Simulation summary

At the r²SCAN level, AgAu (Pmma) (3 + 3 superlattice) shows a calculated electronic band gap of 0.0 eV.

According to DFT-LDA, monoclinic intermetallic VPdPt4 (C2/m) has a density of electronic states g(E) within roughly 0.4 eV on either side of the Fermi level of 1.115 states/eV per atom.

At the PET-OMat-S (machine-learned potential) level, rhombohedral V2SiGeO4 (R-3m) (1 + 1 superlattice) (remark: doubtful: it relaxed to a cell whose proportions differ from the given one's by over 8%) shows a stiffness matrix element C44 of 41.58 GPa, a ν (Hill average) of 0.341, a speed of sound (longitudinal, polycrystalline) of 6.382 km/s, a polycrystalline transverse sound velocity of 3.135 km/s and a Debye temperature Θ_D from the average sound velocity of 454.6 K.

At the GGA-PBEsol level, cubic intermetallic ZrPtNiCd (F-43m) shows an E_form of -0.5 eV/atom.

According to HSE, monoclinic TaHfTeSSe2 (Pm) (1 + 1 superlattice) (remark: doubtful: it includes the strain energy of another functional's geometry) has an E_form of -1.1 eV/atom.

At the rev-vdW-DF2 level, tetragonal NiMnSeS (P-4m2) (4 + 4 superlattice) (remark: doubtful: differences from other cells or methods may come from unequal k-meshes, smearings or other settings) shows a density of electronic states g(E) within roughly 0.4 eV on either side of the Fermi level of 0.734 states/eV per atom.

According to HSE, cubic yttrium gallium carbide Y3GaC (Pm-3m) (remark: doubtful: it includes the strain energy of another functional's geometry) has an E_form of -0.6 eV/atom.

According to PET-OMat-S (machine-learned potential), FeCoRuGe (F-43m) (1 + 1 superlattice) has a bulk modulus B of 207 GPa.

According to r²SCAN, monoclinic iridium ruthenium oxide IrRuO4 (P21/c) (1 + 1 superlattice) has an average nearest-neighbor distance around Ru (CN = 6) of 1.985 Å.

At the GGA-PBEsol level, orthorhombic nickel carbide NiC (Cmcm) shows an E_form of 0.5 eV/atom.

At the WC level, orthorhombic PbCaLi4P2H2 (Amm2) (1 + 1 superlattice) shows a density of electronic states g(E) within roughly 0.4 eV on either side of the Fermi level of 0.095 states/eV per atom.

At the GAM level, orthorhombic intermetallic NdCo2Cd (Pmma) shows a degree of spin polarisation around E_F of 46.84 % and a largest on-site spin moment of 3.355 μB.

At the DFT-LDA level, a 2D sheet of Ni3GeTe2 (two layers, turned 180°, Te over Te) shows a density of electronic states g(E) within roughly 0.2 eV on either side of the Fermi level of 0.568 states/eV per atom and an interlayer binding energy of the bilayer of 0.225 J m⁻².

At the HSE level, zinc-blende HgSe (F-43m) shows a calculated electronic band gap of 0.0 eV. When it is measured, the band gap is 0.0 eV (zero-gap material).

At the OFR2 level, cubic intermetallic Ir3Sn (Pm-3m) (remark: doubtful: it includes the strain energy of another functional's geometry) shows an E_form of 0.0 eV/atom.

According to MGGAC, TaFe2Pt (P4/mmm) has a net magnetization of 0.7 μB per atom.

At the GGA-PBEsol level, macedonite (TiPbO3) (remark: doubtful: it relaxed to a cell whose proportions differ from the given one's by over 8%) shows a median optical transition energy of 5.754 eV.

At the PBEsol+DMFT level, orthorhombic VZrCN (Pmma) shows a calculated electronic band gap of 0.0 eV.

At the PBEsol+SOC level, rhombohedral InSmTeSe (R3m) (1 + 1 superlattice) shows a calculated electronic band gap of 0.0 eV.

At the r²SCAN level, tetragonal intermetallic CoRuNiAl (P4/mmm) (2 + 2 superlattice) (remark: doubtful: it includes the strain energy of another functional's geometry) shows an E_form of -0.2 eV/atom.

At the optB86b-vdW level, orthorhombic niobium cobalt silicide NbCoSi (Pnma) (remark: doubtful: it includes the strain energy of another functional's geometry) shows an E_form of -0.7 eV/atom.

According to PET-MAD-S 1.6 (machine-learned potential), monoclinic SnPbCdZnK4 (Cm) has a V/N of 37 Å³ per atom.

At the DFT-LDA level, rhombohedral Sc2GeTe (R-3m) (remark: doubtful: it includes the strain energy of another functional's geometry) shows an E_form of -1.1 eV/atom.

According to TM, orthorhombic AlNiCoZrY (Pmm2) (1 + 1 superlattice) has a density of electronic states g(E) within roughly 0.4 eV on either side of the Fermi level of 0.939 states/eV per atom.

According to DFT-LDA, trigonal Ni2TeSe6 (P-31m) has a density of electronic states g(E) within roughly 0.4 eV on either side of the Fermi level of 0.550 states/eV per atom.

According to r²SCAN, orthorhombic Zn2Ag4Ba2SiGe (Pmm2) (1 + 1 superlattice) has a density of electronic states g(E) within roughly 0.4 eV on either side of the Fermi level of 0.316 states/eV per atom.

According to vdW-DF2, tetragonal intermetallic MnPd2Pt2Ni3 (P4/nmm) (2 + 2 superlattice) (remark: doubtful: it includes the strain energy of another functional's geometry) has an E_form of 0.0 eV/atom.

At the MS1 level, trigonal GaMn2Zr2GeC2 (P3m1) (2 + 2 superlattice) (remark: doubtful: it includes the strain energy of another functional's geometry) shows an E_form of -0.4 eV/atom.

At the r²SCAN level, orthorhombic intermetallic Ta6FeRu (Amm2) (1 + 1 superlattice) shows an average nearest-neighbor distance around Fe (CN = 8) of 2.755 Å.

According to HSE, orthorhombic intermetallic V5Pt (Cmmm) has a V/N of 13 Å³ per atom.

According to r²SCAN, orthorhombic Ga4Se4TeS (Imm2) (1 + 1 superlattice) has a calculated electronic band gap of 2.1 eV.

At the N12 level, monoclinic TaAsP (Cm) shows a calculated electronic band gap of 0.0 eV.